{"compound": "α-cristobalite SiO2(101) with 4.9 single silanols per nm²", "system": "band of the Hf-O stretch of OH bonded to Hf (mixed with the motion of the slab's own bonds; the higher in wavenumber of 2 such; one mode per cell) at the reacting site before the step O-Hf(C5H5)(OH)2* + H2O → O-Hf(OH)3* + CpH (earlier: HfCp(NMe2)3 binds at O-H and loses NMe2 as HNMe2, then H2O replaces the grafted group's NMe2 with OH, releasing HNMe2 (twice)), 1.6 nm² cell", "method": "rev-vdW-DF2", "remark": "such values missed their lab check in r2SCAN+rVV10; less sure, as it couples to atoms that were held", "harmonic wavenumber [cm-1]": 659}
{"compound": "short-circuited Rh(111)/Hf0.5Zr0.5O2(111)/Rh(111) capacitor with the film in the ferroelectric Pca2_1 phase", "system": "6 cation planes thick, ordered alloy, fcc Rh strained to fit the film, abrupt single-domain model, polarization counted from cubic fluorite, with 1/2 O added for each outermost cation at its top interface, polarized away from the top interface", "method": "RPBE on r²SCAN+rVV10 geometries", "remark": "not checked against measurements", "shift of the top interface's electron barrier from the stoichiometric interface's [eV]": 0.52}
{"compound": "ferroelectric LiNbO3", "space_group": "R3c", "system": "Ag on the Li site", "method": "HSE", "remark": "a further charge may be stable", "highest stable charge [e]": 4, "lowest stable charge [e]": 0.00}
{"compound": "fluorinated monoclinic HfO2(001) surface with 7.6 bridging F atoms per nm²", "system": "F atom (bonded to 2 Hf of the surface) of reacted NF3 (split into NO (with O from the slab, with no bond to the surface) and 3 × F (on Hf)), surface coverage 0.95 nm⁻²", "method": "r²SCAN ΔSCF on r²SCAN+rVV10 geometries", "remark": "its lab check passed, but had no case like this; one of several forms of this termination; the surface is metastable, as it has a lower form; other products may be lower", "core-level F 1s binding energy (from the vacuum level of the adsorbate-free surface, calibrated to one measured line) [eV]": 692.01}
{"compound": "grain boundary diffusion of Ti along the Σ3(111)[1-10] symmetric tilt boundary of fcc Ir", "method": "r²SCAN", "remark": "this method missed its lab check", "energy of the substitutional Ti above the most stable state of Ti there [eV]": 0.00, "energy of the pair of substitutional Ti and a vacancy on Ir sites above the most stable state of Ti there [eV]": 1.18}
{"compound": "one N atom on free-standing graphene with a 55-77 Stone-Wales defect", "system": "at its most stable site", "method": "RPBE-D3(0) on r²SCAN+rVV10 geometries", "remark": "bonds of the sheet break open; new bonds form within the sheet", "net spin moment [μB]": 1}
{"compound": "beta-Ga2O3", "space_group": "C2/m", "system": "Fe on the Ga site adjacent to Ge on the Ga site, charge 0, spin 2, on the Ga site with 4 O at a mean 1.84 Å and the Ga site with 6 O at a mean 2.00 Å, about C1 symmetry, nucleus: Fe with 6 O at 2.00 to 2.20 Å, part of the defect and with the most spin", "method": "DD-PBE0 on HSE06 geometries", "remark": "transition-metal guests' couplings missed their lab check; the orbital term is left out, and may be large", "isotropic ⁵⁷Fe hyperfine coupling a [MHz]": -21.5, "axial ⁵⁷Fe hyperfine coupling b (A∥ = a + 2b) [MHz]": 5.82}
{"compound": "a-InGaZnO (In:Ga:Zn = 2:1:2)", "system": "In atom (with a share of the trapped electrons; neighbours O at 2.10, 2.14, 2.15 and 2.24 Å; nearest metal Zn at 2.85 Å; 4.5 Å from the defect) at interstitial H (charge -1; as a hydroxyl; nearest metals In at 2.6 Å, Zn at 2.6 Å, Zn at 2.6 Å, In at 2.7 Å and In at 2.8 Å)", "method": "r²SCAN ΔSCF", "remark": "not checked against measurements; a learned potential made the glass; it may ionize in a larger cell; metals trap two of the electrons, and in HSE06 such forms are almost never as stable as charge +1; without the cell's charged background, about 0.2 eV higher per unit of positive charge", "core-level In 3d binding-energy shift (relative to its element's mean in the defect-free film) [eV]": -0.95}
{"compound": "dissociation of adsorbed MoO2Cl2 into MoOCl2* and O* on Si-terminated MoSi2(112) (tetragonal phase) bearing 4.0 N(CH3)2 per nm²", "system": "simulation cell of 1.24 nm² in the surface plane", "method": "rev-vdW-DF2", "remark": "the surface itself rearranges", "Mo-O distance in the transition state (breaking bond) [Å]": 2.43, "magnitude of the transition state's imaginary frequency (rigid slab) [cm-1]": 170, "net Bader charge on the adsorbate in the transition state [e]": -3.20, "zero-point correction to the forward barrier [eV]": -0.02}
{"compound": "distorted cubic TaN(100) without adsorbates", "system": "O atom (bonded to 2 O) of intact adsorbed O3, surface coverage 0.65 nm⁻²", "method": "RPBE ΔSCF on r²SCAN+rVV10 geometries", "remark": "its lab check passed, but had no case like this; the thin slab distorts; the surface is metastable, as it has a lower form; the slab is probably too thin, so it may be 0.4 eV off; at best metastable, as a reacted form is lower", "core-level O 1s binding energy (from the Fermi level, calibrated to one measured line) [eV]": 532.40}
{"compound": "H interstitial near the interface between Al2O3 and As-terminated GaAs(001)", "system": "8.8 Å into the GaAs from interface 1, the upper As-terminated (001) face of GaAs against Al2O3, bonded to 1 As + 1 Ga at charge +1, bonded to 1 Ga at charge -1", "method": "HSE", "remark": "one site in one model; this method missed its lab check", "transition level above valence band of GaAs (+1/-1) [eV]": 0.79, "transition level below conduction band of GaAs (+1/-1) [eV]": 0.46, "transition level above valence band of amorphous Al2O3 (+1/-1) [eV]": 4.71, "transition level below conduction band of amorphous Al2O3 (+1/-1) [eV]": 0.73}
{"compound": "amorphous In-Ga oxide (In:Ga = 1:1)", "system": "O atom (bonded to 3 In and 1 Ga; 3.84 Å from the defect) at an O vacancy (charge +2; the missing O was bonded to 1 In and 2 Ga; nearest metals Ga at 2.2 Å, Ga at 2.3 Å, In at 2.5 Å, Ga at 2.8 Å and Ga at 3.6 Å)", "method": "r²SCAN", "remark": "not checked against measurements; a learned potential made the glass; without the cell's charged background, about 0.2 eV higher per unit of positive charge; with the core hole its sign may differ", "initial-state O 1s binding-energy shift (relative to its element's mean in the defect-free film) [eV]": 0.61, "initial-state O 1s binding-energy shift (relative to the same atom without the defect) [eV]": 0.56}